r²SCAN+rVV10 predicts that the reaction La-O + NH3 → La-NH2 + H-O of one molecule with one La-O bond in La2Si2O7 in non-crystalline form (minimum from a search over such bonds) (remark: this method missed its lab check on reaction energies; a learned potential made the glass; the search is unsure in glasses with a metal; the attacked bond doesn't fully break) has a product-state energy with the free molecule plus empty glass as the zero of energy (negative = more stable) of -0.49 eV.
rev-vdW-DF2//r²SCAN+rVV10 gives the reaction O-H* + (O)2AlMe* → (O)3Al* + CH4 (later ligand exchange; following O-H* + AlMe3 → O-AlMe2* + CH4 and then O-H* + O-AlMe2* → (O)2AlMe* + CH4; the grafted Al is bonded to two O and one OH of the surface) on hydroxylated α-Al2O3(0001) surface (15.3 bridging OH nm⁻²) (in-plane supercell area 1.37 nm²) (remark: not checked against measurements) a reaction energy including product desorption of 0.10 eV, a ΔE_rxn (separated products, best site found) of -0.04 eV, a pre-desorption reaction energy (to adsorbed products) of -0.07 eV and a desorption energy E_des (gaseous product) of 0.17 eV.
rev-vdW-DF2 predicts that the dissociation of adsorbed SiH2Cl2 into adsorbed SiHCl2 and H on the Si-terminated C54-TiSi2(111) surface precovered with 1.7 C6H6/nm² (slab cell with a surface area of 1.82 nm²) (remark: not checked against measurements; it may split as it lands) has a reaction energy with each species adsorbed separately of -0.51 eV.
rev-vdW-DF2 predicts that the dissociation of adsorbed Ni(C2H5)Cl into adsorbed NiCl and C2H5 on the Al-terminated Ni2Al3(10-11) surface (remark: this method puts whole depositions too far uphill) has a reaction energy with each species adsorbed separately of -0.37 eV.
rev-vdW-DF2 gives Si3H8* dissociation into SiH3SiHSiH3* and H* on Si-terminated NbSi2(10-12) with 5.2 preadsorbed I atoms per nm² (slab cell with a surface area of 1.53 nm²) (remark: not checked against measurements; an adsorbed state may be short-lived; the surface itself rearranges; the layer rearranges into a higher form than its reference, and a lower one may exist) a reaction energy with each species adsorbed separately of -0.45 eV.
rev-vdW-DF2 predicts that the reaction Hf(MeCp)2(NH3)* → Hf(MeCp)2* + NH3* on Hf/N-terminated HfN(100) (remark: this method puts whole depositions too far uphill) has a reaction energy with each species adsorbed separately of -1.10 eV.
r²SCAN+rVV10//rev-vdW-DF2 gives the dissociation of adsorbed CH2CCHC(CH2)OH into adsorbed CH2CCHC(CH2)O and H on Ni/Si-terminated NiSi(010) (b < a < c setting) (remark: not checked against measurements) a reaction energy with each species adsorbed separately of -0.92 eV.
rev-vdW-DF2//r²SCAN+rVV10 gives the reaction H(g) + H* → H2(g) (abstraction by a radical) at a surface Si atom at a step's edge on hydrogen-terminated Si(001)-2×1 surface with SB steps in the non-rebonded configuration (in-plane supercell area 4.73 nm²) (remark: not checked against measurements) a reaction energy with both reactants and products at infinite separation of -1.30 eV.
rev-vdW-DF2 gives the reaction Si2H6* → 2 SiH3* on Mo(321) precovered with 5.4 Si per nm² (1.11 nm² cell) (remark: not checked against measurements; an adsorbate has partly split; it may split as it lands; an adsorbed state may be short-lived) a reaction energy with each species adsorbed separately of -0.92 eV.
rev-vdW-DF2 predicts that the decomposition of chemisorbed or physisorbed CH3CHCH2 to surface-bound CH3CHCH and H on Si/Ti-terminated Ti5Si3(0001) (remark: not checked against measurements; the program warned about an electronic state) has a reaction energy with each species adsorbed separately of -1.17 eV.
optB88-vdW//rev-vdW-DF2 gives dissociation of adsorbed CH2CH(CH2)N into CH2CHCH2* and N* on Al-terminated NiAl(100) (remark: not checked against measurements) a reaction energy with each species adsorbed separately of -0.32 eV.
optB88-vdW//rev-vdW-DF2 gives the reaction HCl* + O* → OH* + Cl* on Al/Cu-terminated η2-CuAl(001) (axes b < c < a) (remark: not checked against measurements) a reaction energy with each species adsorbed separately of -1.60 eV.